DFT results

Within PET-OMat-S (machine-learned potential), Hg₂ZnTe₃ (space group C2) (remark: without LO-TO splitting) is found to have a highest Γ-point phonon frequency of 182 cm⁻¹.

Within PET-OMAD-S (machine-learned potential), GaBAsSb (space group R3m) (in the unit cell of InBAsSb) (remark: without LO-TO splitting) is found to have a highest Γ-point phonon frequency of 516 cm⁻¹.

Within PET-OMat-S (machine-learned potential), FeCoPtNi (space group Pmmm) (remark: without LO-TO splitting) is found to have a highest Γ-point phonon frequency of 240 cm⁻¹.

Within LDA, MnCrGe2 (space group Fm-3m) (remark: without LO-TO splitting) is found to have a highest Γ-point phonon frequency of 237 cm⁻¹.